compound	space group	system	method	CQ(⁶⁹Ga) [MHz]	Voronoi spin population of the atom [electrons]
wurtzite GaN	#186	pair made of Ga-site Ge and Ga-site Mn, charge 0, spin 5/2, about C1 symmetry, nucleus: Ga with 4 N at 1.91 to 1.96 Å, 3.18 Å from the atom with the most spin, the higher in isotropic coupling's size of 2 such	r²SCAN on HSE06 geometries	-8.89	0.008